Computed values

According to r²SCAN with HSE06 band edges, a cadmium substitutional on copper in cuprite cuprous oxide (remark: spin-orbit coupling matters here, and is left out; this method missed its lab check) has a (1+/0) defect level above the top of the valence band of 1.25 eV, a (1+/0) defect level below the bottom of the conduction band of 0.79 eV, a (0/1-) defect level above the top of the valence band of 1.78 eV and a (0/1-) defect level below the bottom of the conduction band of 0.25 eV.
At the r²SCAN-D4//ωB97X-D3(BJ) level, gaseous WH2F⁻ (quintet, anion of: fluorodihydridotungsten) shows a quintet-to-triplet electronic energy change of 0.34 eV.
At the ωB97M-V//ωB97X-D3(BJ) level, gaseous AsFBr (name: bromofluoroarsenic) (remark: not checked against measurements) shows an ionisation energy (vertical) of 8.81 eV, an ionization energy (adiabatic) of 8.65 eV and a VEA of 1.35 eV.
According to r²SCAN-D4/SMD//B3LYP-D4, the aqueous cleavage of the Si-C bond of Si(OH)3-C2H5 (a cluster model of a low-k film, as made or after a plasma) by water (3 further explicit waters, in pure water, dissociative path) (remark: this method missed its lab check; no saddle was found, so a constrained structure stands in for it) has a G<sub>rel</sub>(TS2) at 25 °C (Si–O bond making, isolated reactants = 0) of 122.0 kJ mol⁻¹.